Q: What does PET-OMat-S (machine-learned potential) give for CoAgAlSb (Pmn21)?
A: The E_f is 0.0 eV/atom.

Task: estimate the r²SCAN result for Pb6SiO8 (P6_3mc) (remark: doubtful: it includes the strain energy of another functional's geometry).
Answer: E_f -1.6 eV/atom

Q: What does AM05 give for HfNbCr2Al2C2 (P3m1) (remark: doubtful: it includes the strain energy of another functional's geometry)?
A: The E_f is -0.4 eV/atom.

Q: What does PBE give for V2S5 (I4/mmm)?
A: The E_f is -0.3 eV/atom.

Q: What does SCAN give for CsAsI4 (Cmmm) (remark: doubtful: it includes the strain energy of another functional's geometry)?
A: The E_f is -0.8 eV/atom.

Q: What does PBE+D3 give for Ca2CdGe (Fmmm)?
A: The E_f is -0.5 eV/atom.

Q: What does r2SCAN+D3(BJ) give for Mo2SSe2Te (P3m1) (P3m1 order with 4% unlike pairs)?
A: The E_f is -0.7 eV/atom.

Q: What does PBE give for GaInAsBi (R3m)?
A: The E_f is -0.1 eV/atom.

Task: estimate the PBE result for SnLa2TiO6 (R-3).
Answer: E_f -2.8 eV/atom

Q: What does PBEsol give for spinel cadmium chromium sulfide (in the ferromagnetic phase) (remark: doubtful: it includes the strain energy of another functional's geometry)?
A: The E_f is -0.7 eV/atom.

Q: What does r²SCAN give for CoPdSi2 (P2_1) (remark: doubtful: it includes the strain energy of another functional's geometry)?
A: The E_f is -0.3 eV/atom.

Task: estimate the PBEsol result for In5PAs4 (I-4m2).
Answer: E_f -0.2 eV/atom

Task: estimate the LDA result for PtPdSi (P3m1) (remark: doubtful: it includes the strain energy of another functional's geometry).
Answer: E_f -0.6 eV/atom

Task: estimate the PBE+rVV10L result for Pb2GeSi5 (Cm) (remark: doubtful: it includes the strain energy of another functional's geometry).
Answer: E_f 0.3 eV/atom

Task: estimate the MACE-MPA-0 (machine-learned potential) result for Pb2ZrSiO6 (Amm2).
Answer: E_f -2.4 eV/atom

Task: estimate the PBEsol result for Au3Sn (Fm-3m).
Answer: E_f 0.0 eV/atom

Task: estimate the SevenNet-l3i5+D3(BJ) (machine-learned potential) result for Na3ZrF8 (Cmcm).
Answer: E_f -3.0 eV/atom

Task: estimate the PBE result for AgAu2Sn (F-43m).
Answer: E_f 0.0 eV/atom

Q: What does PET-OMat-S (machine-learned potential) give for InAl2Sb3 (P3m1)?
A: The E_f is -0.1 eV/atom.

Task: estimate the LDA result for scandium aluminate (R3c) (remark: doubtful: it includes the strain energy of another functional's geometry).
Answer: E_f -3.6 eV/atom

Task: estimate the r2SCAN+rVV10 result for AlBAs2 (Cmm2) (remark: doubtful: it includes the strain energy of another functional's geometry).
Answer: E_f 0.3 eV/atom

Task: estimate the PBE+U result for Li2GeVO4 (Pmn2_1).
Answer: E_f -2.2 eV/atom

Task: estimate the WC result for GaAl4Sb5 (Cm) (remark: doubtful: it includes the strain energy of another functional's geometry).
Answer: E_f -0.1 eV/atom

Task: estimate the PBEsol result for NaLiS (P63/mmc).
Answer: E_f -1.2 eV/atom